crystal	system	functional	remark	result
amorphous SiO2 (low density)	reaction Si-O + H2O → Si-OH + H-O of one molecule with one Si-O bond, post-reaction structure for a 1.63 Å scissile bond chosen as representative, where the attacked silicon had 4 O ligands and the leaving oxygen bound 2 Si at 136° to the bond	r2SCAN+rVV10	the glass is a bond-switching model	Si–O distance for the scissile bond (attacked to departing atom) 3.60 angstrom; r(Si_attacked–O_molecule) 1.63 angstrom; distance of the transferred hydrogen atom from the molecule's oxygen atom 1.63 angstrom; distance of the transferred hydrogen atom from the leaving oxygen atom 0.98 angstrom
porous organosilicate glass (SiCOH) with two methyl groups to three Si (modelled as Si27C18O45H54)	reaction Si-O + NH3 → Si-NH2 + H-O of one molecule with one Si-O bond, at one 1.62 Å bond picked as typical, with the attacked Si bonded to 3 O and 1 C, and the leaving O to 2 Si at an angle of 152° to the bond, with the molecule beside it, before it reacts	r2SCAN+rVV10	the glass is a bond-switching model	Si–O distance for the scissile bond (attacked to departing atom) 1.62 angstrom; r(Si_attacked–N_molecule) 4.03 angstrom; distance of the transferred hydrogen atom from the molecule's nitrogen atom 1.02 angstrom; distance of the transferred hydrogen atom from the leaving oxygen atom 3.93 angstrom